Calculated properties

DFT (PBEsol) run on Mn2Fe2N (space group Cmmm), -2.25% uniaxial strain along [001] finished: density of states within about 0.2 eV of the Fermi level = 1.248 states/eV per atom, spin polarisation near the Fermi level = 3.98 %, largest spin moment on one atom = 1.732 μB, energy relative to the unstrained cell = 3.346 meV/atom, uniaxial stress, positive in tension = -4.603 GPa
optB88-vdW run on vanadium diselenide (VSe2), nanosheet, +1% uniaxial strain along a shortest lattice vector, other dimensions held (remark: not the ground state; doubtful) finished: density of states within about 0.2 eV of the Fermi level = 0.626 states/eV per atom, spin polarisation near the Fermi level = -14.51 %, largest spin moment on one atom = 0.446 μB
DFT (PBE) run on HfZrTi2N4 (space group Cmmm), +4.5% biaxial strain in the (001) plane finished: density of states within about 0.2 eV of the Fermi level = 0.478 states/eV per atom, energy relative to the unstrained cell = 65.97 meV/atom, mean in-plane stress, positive in tension = 20.23 GPa
DFT (PBE) run on TiNbSe2Te2 (space group Pm) finished: density of states within about 0.2 eV of the Fermi level = 0.566 states/eV per atom
DFT (PBE) run on Pt3Li3Sn2 (space group Pmm2) finished: density of states within about 0.2 eV of the Fermi level = 0.282 states/eV per atom
DFT (PBE) run on BaPd2CS (space group P4mm) finished: density of states within about 0.2 eV of the Fermi level = 0.336 states/eV per atom
revPBE run on YNbPtZn (space group Pm) finished: density of states within about 0.2 eV of the Fermi level = 0.896 states/eV per atom, mean Fermi velocity = 2.477 10⁵ m/s
DFT (PBE) run on ZrTiSi2 (space group Pmm2), at 10 GPa finished: density of states within about 0.2 eV of the Fermi level = 0.504 states/eV per atom